Calculated properties

Formula; Symmetry; System; Theory; Result
Mg3ZnTe4; I-42m; interstitial H; the study of a defect (r2SCAN, against HSE06's band edges); defect formation energy at mid-gap under the most favorable growth conditions 1.91 eV
C4Hf3U; Pm-3m; -; DFT-PBEsol; "modulus of rigidity 149 GPa; E-modulus 371 GPa"
Li2PbTe2; P-3m1; (01-11) facet; DFT-r2SCAN; valence band maximum below the vacuum level 4.81 eV
Be4B6O13; R3m; -; DFT-HSE06; E_f -2.59 eV per atom
silicon ditelluride; P63mc; (10-11) facet; r2SCAN+rVV10; γ_surf 0.20 J/m²
Ag3AsHgO4Te; P212121; -; DFT-r2SCAN; "density 7.45 g/cc; cohesive energy 3.19 eV per atom"
Ni2TaAl; Fm-3m; -; DFT-r2SCAN; "density 10.34 g/cc; energy relative to competing phases 13 meV/atom; cohesive energy 5.69 eV per atom; total DOS at the Fermi energy 0.51 per eV per atom"
Mo4NiPt3; Pmmn; -; DFT-r2SCAN; E_f -0.26 eV per atom
Cu3VSe4; P-43m; -; DFT-r2SCAN; volume per atom 21.7 Å³ per atom
Li2HgGeTe4; I-42m; -; r2SCAN+rVV10; E_f -0.49 eV per atom
Pd6HgAl; Fm-3m; -; DFT-r2SCAN; calculated band gap 0.00 eV
Cr2IrNb3O12; I41md; (100) facet, on: cation; r2SCAN+U; E_ads(NH3) on a metal or metalloid ion -2.62 eV
Ca26GeS27; Fm-3m; (100) facet, a different cut; DFT-r2SCAN; γ_surf 0.50 J/m²
B24Ir4Mn5; P2/m; -; DFT-r2SCAN; bulk modulus B 275 GPa
HgInK3S4; P212121; -; DFT-r2SCAN; magnetic moment 0.00 μB/atom
Cs2Cu2Li2Te3; I-4m2; -; HSE06+D3; E_f -0.85 eV per atom